At the DFT-r2SCAN level, RuCu3 in #47 shows a density of electronic states g(E) within roughly 0.2 eV on either side of the Fermi level of 0.680 states/eV per atom, an average Fermi velocity of 4.224 10⁵ m/s, an intraband plasma frequency ωp (isotropic average) of 5.919 eV and a (ρλ)_avg over directions of 7.848 10⁻¹⁶ Ω m².
At the r2SCAN+rVV10 level, PdCu6Ge in P-6m2 shows a density of electronic states g(E) within roughly 0.2 eV on either side of the Fermi level of 0.275 states/eV per atom.
According to DFT-r2SCAN, Nb2CN in #156 has a density of electronic states g(E) within roughly 0.2 eV on either side of the Fermi level of 0.643 states/eV per atom.
According to DFT-PBEsol, Pd4Ni in #139 (-2% [110] uniaxial strain) has a density of electronic states g(E) within roughly 0.2 eV on either side of the Fermi level of 1.620 states/eV per atom, a spin polarization near the Fermi level of -43.25 %, a maximum site-projected spin moment of 0.918 Bohr magnetons, a strain energy of 2.239 meV atom⁻¹ and an axial stress under uniaxial loading (tensile positive) of -2.507 GPa.
According to WC, TaV2Mo3 in #65 has a density of electronic states g(E) within roughly 0.2 eV on either side of the Fermi level of 0.664 states/eV per atom.
At the revTPSS level, Cu3Pt in I4/mmm shows a density of electronic states g(E) within roughly 0.2 eV on either side of the Fermi level of 0.331 states/eV per atom and an average Fermi velocity of 7.379 10⁵ m/s.
At the vdW-DF-cx level, Pt4Si3Ge in Pm (-3% uniaxial strain along [001], other dimensions held) shows a density of electronic states g(E) within roughly 0.2 eV on either side of the Fermi level of 0.234 states/eV per atom.
At the DFT-r2SCAN level, BaCuSn in #129 shows a density of electronic states g(E) within roughly 0.2 eV on either side of the Fermi level of 0.574 states/eV per atom, an intraband plasma frequency ωp (isotropic average) of 3.436 eV, a basal-plane Drude plasma energy ħω_p of 4.170 eV, a Drude plasma frequency for light polarized along c of 0.802 eV, a (ρλ)_avg over directions of 20.05 10⁻¹⁶ Ω m² and an in-plane ρ0 × λ (⊥ c) of 13.64 10⁻¹⁶ Ω m².